We ran r2SCAN+rVV10 on rev-vdW-DF2 geometries on an ordered monolayer of the phosphonic acid C18H39O3P (R-PO(OH)2 → RPO3H* + ½ H2, R = octadecyl) on bare Al(111) surface (areal density 3.63 nm⁻², 1-molecule supercell) (remark: not checked against measurements) and found that its WF of the uncoated surface is 4.17 eV.
We ran rev-vdW-DF2 on an ordered monolayer of the phosphonic acid C7H9O3P (R-PO(OH)2 → RPO3H* + ½ H2, R = benzyl) on bare Pt(111) surface (areal density 3.75 nm⁻², 1-molecule supercell) (remark: not checked against measurements) and found that its WF of the uncoated surface is 5.99 eV.
We ran optB88-vdW on rev-vdW-DF2 geometries on an ordered monolayer of the phosphonic acid C6H2F5O3P (R-PO(OH)2 → RPO3H* + ½ H2, R = pentafluorophenyl) on uncoated NiAl(110) substrate (areal density 2.89 nm⁻², 1-molecule supercell) (remark: not checked against measurements; noisy by about 0.05 eV) and found that its WF of the uncoated surface is 4.89 eV.
When an ordered monolayer of the thiol C8H18S (R-SH → RS* + ½ H2, R = octyl) on bare Pd(111) surface (areal density 3.81 nm⁻², 1-molecule supercell) is calculated with optB88-vdW on rev-vdW-DF2 geometries (remark: not checked against measurements; r2SCAN+rVV10's magnetism here may be an artefact; noisy by about 0.05 eV), the WF of the uncoated surface is 5.60 eV.
We ran optB88-vdW on rev-vdW-DF2 geometries on an ordered monolayer of the phosphonic acid C11H25O3P (R-PO(OH)2 → RPO3H* + ½ H2, R = undecyl) on bare Ni(111) surface (areal density 4.81 nm⁻², 1-molecule supercell) (remark: not checked against measurements; noisy by about 0.05 eV) and found that its WF of the uncoated surface is 5.39 eV.
We ran optB88-vdW on rev-vdW-DF2 geometries on an ordered monolayer of the thiol C12H26S (R-SH → RS* + ½ H2, R = dodecyl) on bare WC(0001), ending in W (4.55 molecules per nm², 1 per cell) (remark: not checked against measurements; noisy by about 0.05 eV) and found that its WF of the uncoated surface is 5.07 eV.
We ran rev-vdW-DF2 on an ordered monolayer of the phosphonic acid C18H39O3P (R-PO(OH)2 → RPO3H* + ½ H2, R = octadecyl) on clean β-Mo<sub>2</sub>N (001) surface (areal density 3.69 nm⁻², 2-molecule supercell) (remark: not checked against measurements; r2SCAN+rVV10's magnetism here may be an artefact) and found that its WF of the uncoated surface is 4.13 eV.
When an ordered monolayer of the thiol C6HF5S (R-SH → RS* + ½ H2, R = pentafluorophenyl) on bare Mo(110) surface (areal density 2.86 nm⁻², 1-molecule supercell) is calculated with r2SCAN+rVV10 on rev-vdW-DF2 geometries (remark: not checked against measurements), the WF of the uncoated surface is 4.76 eV.
When an ordered monolayer of the phosphonic acid C11H25O3P (R-PO(OH)2 → RPO3H* + ½ H2, R = undecyl) on bare Au(111) surface (areal density 4.58 nm⁻², 1-molecule supercell) is calculated with optB88-vdW on rev-vdW-DF2 geometries (remark: not checked against measurements; noisy by about 0.05 eV; without the herringbone reconstruction), the WF of the uncoated surface is 5.46 eV.
When an ordered monolayer of the amine C4H11N (R-NH2 → RNH2*, R = butyl) on bare Ir(111) surface (areal density 5.24 nm⁻², 1-molecule supercell) is calculated with optB88-vdW on rev-vdW-DF2 geometries (remark: not checked against measurements; noisy by about 0.05 eV), the WF of the uncoated surface is 5.77 eV.
When an ordered monolayer of the carboxylic acid C7HF5O2 (R-COOH → RCOO* + ½ H2, R = pentafluorophenyl) on bare W(110) surface (areal density 4.04 nm⁻², 2-molecule supercell) is calculated with optB88-vdW on rev-vdW-DF2 geometries (remark: not checked against measurements; noisy by about 0.05 eV), the WF of the uncoated surface is 5.06 eV.
We ran optB88-vdW on rev-vdW-DF2 geometries on an ordered monolayer of the thiol C12H26S (R-SH → RS* + ½ H2, R = dodecyl) on uncoated TiC(100) substrate (areal density 3.57 nm⁻², 1-molecule supercell) (remark: not checked against measurements; noisy by about 0.05 eV) and found that its WF of the uncoated surface is 4.71 eV.
We ran optB88-vdW on rev-vdW-DF2 geometries on an ordered monolayer of the amine C6H7N (R-NH2 → RNH2*, R = phenyl) on bare Re(0001) surface (areal density 3.81 nm⁻², 2-molecule supercell) (remark: not checked against measurements; noisy by about 0.05 eV) and found that its WF of the uncoated surface is 5.25 eV.
When an ordered monolayer of the carboxylic acid C9H18O2 (R-COOH → RCOO* + ½ H2, R = octyl) on bare Ti(0001) surface (areal density 3.85 nm⁻², 2-molecule supercell) is calculated with rev-vdW-DF2 (remark: not checked against measurements; r2SCAN+rVV10's magnetism here may be an artefact), the WF of the uncoated surface is 4.59 eV.
We ran BEEF-vdW on rev-vdW-DF2 geometries on an ordered monolayer of C6H6O (R-OH → RO* + ½ H2, R = phenyl) on bare Rh(111) (4.02 molecules per nm², 2 per cell) (remark: not checked against measurements) and found that its WF of the uncoated surface is 5.36 eV.
We ran rev-vdW-DF2 on an ordered monolayer of the phosphonic acid C4H11O3P (R-PO(OH)2 → RPO3H* + ½ H2, R = butyl) on clean (001) surface of tetragonal, β-Mo<sub>2</sub>N-structured W<sub>2</sub>N (areal density 3.64 nm⁻², 2-molecule supercell) (remark: not checked against measurements) and found that its WF of the uncoated surface is 4.23 eV.
When an ordered monolayer of the phosphonic acid C6H7O3P (R-PO(OH)2 → RPO3* + H2, R = phenyl) on uncoated RuAl(110) substrate (areal density 3.19 nm⁻², 2-molecule supercell) is calculated with rev-vdW-DF2 (remark: not checked against measurements; r2SCAN+rVV10's magnetism here may be an artefact), the WF of the uncoated surface is 4.94 eV.
When an ordered monolayer of the thiol C12H23F3S (R-SH → RS* + ½ H2, R = 12,12,12-trifluorododecyl) on bare Ag(111) surface (areal density 3.97 nm⁻², 2-molecule supercell) is calculated with optB88-vdW on rev-vdW-DF2 geometries (remark: not checked against measurements; noisy by about 0.05 eV), the WF of the uncoated surface is 4.81 eV.
We ran optB88-vdW on rev-vdW-DF2 geometries on an ordered monolayer of the phosphonic acid C4H11O3P (R-PO(OH)2 → RPO3H* + ½ H2, R = butyl) on bare Cu(110) surface (areal density 3.72 nm⁻², 1-molecule supercell) (remark: not checked against measurements; noisy by about 0.05 eV) and found that its WF of the uncoated surface is 4.75 eV.
When an ordered monolayer of the phosphonic acid C6H2F5O3P (R-PO(OH)2 → RPO3H* + ½ H2, R = pentafluorophenyl) on bare Ru(0001) surface (areal density 2.65 nm⁻², 1-molecule supercell) is calculated with optB88-vdW on rev-vdW-DF2 geometries (remark: not checked against measurements; noisy by about 0.05 eV), the WF of the uncoated surface is 5.32 eV.
We ran optB88-vdW on rev-vdW-DF2 geometries on an ordered monolayer of the alkyne C10H18 (R-C≡CH → RCC* + ½ H2, R = octyl) on bare Ta(110) surface (areal density 5.21 nm⁻², 2-molecule supercell) (remark: not checked against measurements; noisy by about 0.05 eV) and found that its WF of the uncoated surface is 4.99 eV.